Simulation summary

| crystal | system | functional | remark | result |
|---|---|---|---|---|
| (10-10)-oriented AlN whose outermost Al atoms each carry one NH2 and whose outermost N atoms each carry one H | surface N atom (bonded to 3 Al, and to Al of the adsorbate; 1.7 Å below the adsorbate-free surface's top heavy atom) beside the adsorbed product of the step N-AlEt2* + N2H4 → N-AlEt(NHNH2)* + C2H6 (earlier: AlEt3 monomer binds at N-H and loses Et as C2H6), adsorbate coverage of 1.08 per nm² | PBEsol ΔSCF on r2SCAN+rVV10 geometries | its lab check passed, but had no case like this; the product may have lower forms | EB(N 1s) (adsorbate-free surface E_vac = 0, calibrated to one experimental line) 400.99 eV; N 1s chemical shift referenced to the substrate's own N 1s line 0.05 eV |
| β-Si3N4(0001) with 6.0 NH2 and 6.0 NH per nm² | reaction N-H* + SiH3Me → N-SiH2Me* + H2 (first ligand exchange), 1.50 nm² cell | r2SCAN+rVV10 | - | position of the slab's highest filled level on the vacuum scale prior to the reaction step -4.24 eV; slab ε_LUMO referenced to the vacuum level (before reaction) -0.54 eV; change in outward dipole moment per cell from the initial surface to the transition state -0.44 e Å |